Computed values

Compound; Symmetry; System; Method; Bond distance r_Al–N (bond with the largest elongation, ε_tensile = 0%) [angstrom]; Bond distance r_Al–N (bond with the largest elongation, ε_tensile = 1%) [angstrom]; Bond distance r_Al–N (bond with the largest elongation, ε_tensile = 2.5%) [angstrom]; Bond distance r_Al–N (bond with the largest elongation, ε_tensile = 5%) [angstrom]; Bond distance r_Al–N (bond with the largest elongation, ε_tensile = 7.5%) [angstrom]; Bond distance r_Al–N (bond with the largest elongation, ε_tensile = 10%) [angstrom]
AlN; P6₃mc; periodically ordered alloy containing 1 B_Al per 2 Al lattice sites, wurtzite phase, neutral AlBN₂ cell with P3m1 symmetry, B ordered in complete (0001) layers, under uniaxial tensile stress along [0001]; DFT-r2SCAN; 1.882; 1.896; 1.921; 1.967; 2.024; 2.095